formula, space group, method, result
Ba2SrSiCl2, Immm, r2SCAN meta-GGA, unit cell dimension a 4.804 angstrom; cell length b 6.361 angstrom; lattice constant c 13.60 angstrom; ρ 3.686 g/cc; ⟨d_NN⟩ 3.180 angstrom; average distance from Ba to its 6 nearest neighbors 3.295 angstrom
KYIn2I2Cl4, P1, HSE06 hybrid DFT, ρ 3.216 g/cc; ⟨d_NN⟩ 2.840 angstrom; unit cell dimension a 7.498 angstrom; cell length b 7.996 angstrom; lattice constant c 8.448 angstrom; ⟨d_NN⟩ for Cl 2.627 angstrom